WC gives platinum a compression modulus of 281 GPa. In the lab, Pt (Fm-3m) shows a bulk modulus of 277 GPa (isothermal). PBEsol predicts that In4GaPAs4 (No. 119) has a compression modulus of 60 GPa. PBE predicts that CdInGaSe4 (No. 82) has a compression modulus of 28 GPa. PET-MAD-S 1.6+D3(BJ) (machine-learned potential) gives Bi2TeSe (No. 156) a compression modulus of 31 GPa. PET-OMat-S (machine-learned potential) gives Hf5ZrTiN7 (No. 160) a compression modulus of 249 GPa. LDA gives BSb (F-43m) a compression modulus of 109 GPa. PBEsol gives In2Al2AsSb3 (No. 6) a compression modulus of 49 GPa. MEAM (force field) predicts that MnFe2Co2 (No. 71) has a compression modulus of 184 GPa. SevenNet-0+D3(BJ) (machine-learned potential) gives Li6CdCl8 (No. 225) a compression modulus of 40 GPa. PBE predicts that ScInAl2O6 (No. 146) has a compression modulus of 174 GPa. MACE-MPA-0+D3(BJ) (machine-learned potential) gives BaSr2Si6N2O12 (No. 147) a compression modulus of 71 GPa. MACE-MPA-0 (machine-learned potential) predicts that Ti2N2O (No. 9) has a compression modulus of 201 GPa. PBE predicts that cubic calcium titanate (No. 221) has a compression modulus of 177 GPa. In the lab, CaTiO3 (perovskite, Pnma) shows a bulk modulus of 177 GPa (isotropic aggregate). Stillinger-Weber (force field) predicts that Cd2Zn3S4Se (R3m) has a compression modulus of 76 GPa. MACE-MPA-0 (machine-learned potential) predicts that Sr2SnBiP2 (No. 99) has a compression modulus of 36 GPa. SevenNet-0 (machine-learned potential) gives Nb3V3Ga2 (No. 155) a compression modulus of 186 GPa.